According to r2SCAN, Ba2Mg12Ga7 (space group P-3, trigonal) (remark: metallic, and in good metals electrons carry most of the heat) has a B/G of 3.52, a speed of sound (longitudinal) of 4.07 km/s, a shear sound velocity of 1.85 km/s, a Debye sound velocity v_D of 2.08 km/s, a θ_Debye of 217 K and a glass limit of κ_lat of 0.53 W/(m K).

At the r2SCAN level, MoPd6Cu (space group P4/mmm) (remark: metallic, and in good metals electrons carry most of the heat) shows a B/G of 2.63, a speed of sound (longitudinal) of 5.10 km/s, a shear sound velocity of 2.56 km/s, a Debye sound velocity v_D of 2.87 km/s, a θ_Debye of 351 K and a glass limit of κ_lat of 0.96 W/(m K).